PBEsol gives ordered PbZr0.5Ti0.5O3 (Pmm2, #25) (+4.5% biaxial strain parallel to (001), zero out-of-plane strain) (remark: doubtful: the cells may differ in a second way, such as a distortion that only some of them made, so their differences needn't come from the stated change) an avg. NN distance rNN of 2.024 Å, a min. Ti–1NN distance of 1.779 Å and a longest Ti bond length in the first coordination shell of 2.372 Å.
PBEsol gives Ru2Co (P-62m) (on the lattice of Ru2Pt) an avg. NN distance rNN of 2.673 Å and an average distance from the Co site to its 12 nearest neighbors of 2.693 Å.
PBEsol predicts that Co2PAs2Cl (P21, #4) (+3.6% shear deformation between [001] and [010]) has an avg. NN distance rNN of 2.264 Å, a min. As–1NN distance of 2.233 Å and a longest As bond length in the first coordination shell of 2.606 Å.
PBEsol predicts that a 2D form of CoCl2 has an avg. NN distance rNN of 2.383 Å, a separation of the outermost nuclei along the surface normal of 2.685 Å, a unit-cell edge length a of 3.409 Å and an average distance from the Cl site to its 3 nearest neighbors of 2.383 Å.
PBE predicts that BiCu2SbS4 (P21/m, #11) (+2.4% uniaxial deformation along [010], cell otherwise fixed) has an avg. NN distance rNN of 2.379 Å, a min. Bi–1NN distance of 2.592 Å and a longest Bi bond length in the first coordination shell of 2.701 Å.
r2SCAN predicts that WTiO5 (Pm, #6) (at the lattice parameters of HfWO5) has an avg. NN distance rNN of 1.863 Å and an average distance from the Ti site to its 6 nearest neighbors of 2.101 Å.
PBEsol predicts that Sn2Pd3Sb2 (Cm, #8) (at the lattice parameters of Ni3Sn2Sb2) has an avg. NN distance rNN of 2.570 Å and a d_avg (Pd site to first-shell neighbours) of 2.685 Å.
PBEsol predicts that WNi (P4/mmm, #123) (at the lattice parameters of NiFe) has an avg. NN distance rNN of 2.468 Å and an average distance from the W site to its 12 nearest neighbors of 2.478 Å.
PBE gives Pb8HgAu (C222, #21) (+3% biaxial strain parallel to (010), zero out-of-plane strain) an avg. NN distance rNN of 3.052 Å, a min. Hg–1NN distance of 3.190 Å and a longest Hg bond length in the first coordination shell of 3.256 Å.
PBE predicts that ordered Hf0.5Zr0.5Ta0.5Nb0.5O4 (Cmm2, #35) (at the lattice parameters of HfTaNbTiO8) has an avg. NN distance rNN of 2.023 Å and an average distance from the Zr site to its 6 nearest neighbors of 2.108 Å.
PBE predicts that LaAs (Fm-3m, #225) (at the lattice parameters of LaSb) has an avg. NN distance rNN of 3.273 Å and an average distance from the As site to its 6 nearest neighbors of 3.273 Å.
r2SCAN gives a 2D form of In2Te3 (at the lattice parameters of Sb2Te3) an avg. NN distance rNN of 2.941 Å, a separation of the outermost nuclei along the surface normal of 6.936 Å and an average distance from the In site to its 6 nearest neighbors of 3.032 Å.
PBEsol predicts that ordered In0.8Ga0.2As0.4Sb0.6 (Cm, #8) (+1.5% biaxial strain parallel to (100), zero out-of-plane strain) has an avg. NN distance rNN of 2.651 Å, a min. Sb–1NN distance of 2.682 Å and a longest Sb bond length in the first coordination shell of 2.860 Å.
PBE predicts that Zr2W3Ti3Si8 (Pmm2) (+1.5% uniaxial strain along [001], other dimensions held) has an avg. NN distance rNN of 2.629 Å, a min. Si–1NN distance of 2.598 Å and a longest Si bond length in the first coordination shell of 3.135 Å.
r2SCAN predicts that Pd3Co2Si10 (I4/mmm, #139) (at the lattice parameters of Co2Ni3Si10) has an avg. NN distance rNN of 2.279 Å and an average distance from the Pd site to its 8 nearest neighbors of 2.360 Å.
r2SCAN gives a 2D form of ordered W0.25Mo0.75O3 (biaxially strained in plane by -2%) an avg. NN distance rNN of 1.763 Å, a separation of the outermost nuclei along the surface normal of 6.481 Å, a min. Mo–1NN distance of 1.667 Å and a longest Mo bond length in the first coordination shell of 2.047 Å.